DFT-PBEsol gives NbSiTa (No. 69) a Debye temperature (elastic) of 430.4 K.

DFT-PBEsol predicts that Sr2PdGe2 (C2/m) has a Debye temperature (elastic) of 237.2 K.

DFT-r2SCAN predicts that Cs2PdTe2 (No. 55) has a Debye temperature (elastic) of 115.2 K.

CHGNet 0.3.0 (machine-learned potential) predicts that CdO2Zn (No. 8) has a Debye temperature (elastic) of 280.7 K.

DFT-PBEsol predicts that Sc6SiZn5 (No. 65) has a Debye temperature (elastic) of 394.7 K.

PET-OMat-S (machine-learned potential) predicts that Al2Cu3ScSe8Si (No. 81) has a Debye temperature (elastic) of 245.5 K.

DFT-r2SCAN gives Br3Cl2Cs2In (No. 8) a Debye temperature (elastic) of 104.4 K.

PET-MAD-S 1.6+D3(BJ) (machine-learned potential) predicts that PSb3Si2Zn2 (No. 5) has a Debye temperature (elastic) of 310.0 K.

DFT-PBEsol gives Ti2NbCo (Cmmm) a Debye temperature (elastic) of 339.2 K.

DFT-PBEsol predicts that Ag4Zn (No. 12) has a Debye temperature (elastic) of 215.6 K.

DFT-HSE06 predicts that CaPo (No. 225) has a Debye temperature (elastic) of 195.5 K.

DFT-PBEsol predicts that AlCMo2 (No. 160) has a Debye temperature (elastic) of 581.0 K.